{"formula": "CoPtSe4", "sg": "P2/m", "case": "2D sheet, thickness of 3 layers", "xc": "LDA (VWN)", "density of states within about 0.2 eV of the Fermi energy [states/eV per atom]": 0.572}